Formula  Functional  Work of separation [J/m²]  Shortest distance across [Å]  Contact potential [eV]
NbAs2(20-1)/bcc W(110) junction  r2SCAN+rVV10  3.63  2.44  0.121
Cmmm Nb5B6(010) on Fm-3m Cu(100)  r2SCAN+rVV10  3.66  2.42  -0.533